crystal	system	theory	remark	result
Ru(0001) with no preadsorbed species	band of the Co-C stretch of CH bonded to two C and Co (mixed with the skeletal bend at CH bonded to two C and Co; one mode per cell) at the reacting site after the step CoCp(CO)2 → Co(C5H5)(CO)* + CO*, 1.0 nm² per periodic cell	rev-vdW-DF2	not checked against measurements; the product may have lower forms	infrared intensity (per cell, field normal to the surface) 0.1 km/mol
gas-phase reaction Ru(cyclo[CHCHCHCHN])(EtCp) + Si(OH)3(Si(OH)3) → Ru(cyclo[CHCHCHCHN])(Si(OH)3) + Si(OH)3(cyclo[C(CH2CH3)CHCHCHCH])	second reactant: a molecular model of an oxygen vacancy, which is an Si-Si bond; surface modeled: silica	ωB97X-D3(BJ)	-	Ru-Si distance (new bond in the first product) 2.27 Å; Ru-Si Mayer bond order (new bond in the first product) 1.01; Hirshfeld charge on the Ru in the first product 0.26 e